DFT results

Formula; Space group; System; Method; Calculated band-gap energy [eV]; measured
rhombohedral Cs3Au3P2; R-3m; +0.75% [11-20] uniaxial strain; DD-PBE0; 1.99; -
orthorhombic Ba2CaO3; Immm; -; DFT-HSE06; 3.49; -
tetragonal zinc gallium telluride; P-42m; -; DFT-r2SCAN; 1.03; ZnGa2Te4 (defect chalcopyrite, I-4): band gap 1.35 eV (298 K, structure assignment uncertain)
tetragonal MoTa2W3; P4/mmm; -; AM05; 0.00; -
orthorhombic In4GaP3As2; Imm2; at the lattice parameters of In4GaP3Sb2; HISS; 0.71; -
Hf4ZrTiN4; P2/m; -; DFT-r2SCAN; 0.00; -
tetragonal SnCdSeTe; P4mm; -; rVV10; 0.00; -
Sc2InN3; I4/mmm; +0.75% biaxial strain in the (001) plane; GW (G0W0 from HSE06); 1.72; -
tetragonal gadolinium vanadate; P4/nbm; -2% [110] uniaxial strain; HISS; 4.52; -
orthorhombic Cs2ZnCl3F2; Amm2; -; HSE03; 0.00; -
hexagonal Ag4Pt2GaGe; P-6m2; at the lattice parameters of Mg4Pt2GaGe; WC; 0.00; -
LiRhS2; R-3m; -; DFT-r2SCAN; 1.11; -
cubic LiZnSn; F-43m; -; SCAN+rVV10; 0.00; -
orthorhombic La2Au4ZnGaIn2; C222; -; DFT-PBEsol; 0.00; -
orthorhombic W2MoC2Si; Amm2; -; DFT-PBEsol; 0.00; -
monoclinic Bi4As2Se3S; Cm; -; DFT-HSE06; 0.59; -
tetragonal Cr2Mn3Al; P4/mmm; +3% (001) biaxial strain; HSEsol; 0.00; -
orthorhombic HgP2; Pna2_1; -; DFT-HSE06; 1.93; -
orthorhombic HfIr2; Cmmm; -; PBEsol+SOC; 0.00; -
rhombohedral BaSrPCl; R3m; -; TASK; 2.53; -
rhombohedral Ba3Pt2AuAs3; R32; -; DFT-HSE06; 0.00; -
tetragonal Al3P2As; I-4m2; +3% biaxial (001) strain at constant perpendicular cell length; DD-RSH-CAM; 2.20; -
tetragonal K3NaS2; P-4m2; -; HSEsol; 3.10; -
Fr2KH3; I4/mmm; -; DFT-r2SCAN; 2.64; -
tetragonal TlInCd2F4Cl2; I4mm; at 1 GPa; evGW0@PBEsol; 3.48; -
monoclinic lanthanum hafnate; C2/m; -; vdW-DF3-opt2; 3.94; La2Hf2O7 (amorphous): optical gap 5.45 eV (film, indirect, annealed at 900 C, transmittance Tauc plot)
rhombohedral AcGaF6; R-3m; at 8 GPa; DFT-PBEsol; 6.44; -
rhombohedral Cs3K2AuSb2; R-3m; +1.2% (0001) biaxial strain; DFT-HSE06; 1.55; -
monoclinic BaSr2Zn3O6; C2; at 3 GPa; BEEF-vdW; 2.39; -
trigonal PtAg2CuAl4; P3m1; -; MS2; 0.00; -
rhombohedral barium hexafluoronickelate(IV); R-3m; +1% [1-100] uniaxial strain; DFT-HSE06; 3.89; -
rhombohedral RbLaSSe; R3m; at the lattice parameters of CsLaSSe; r²SCANh; 3.29; -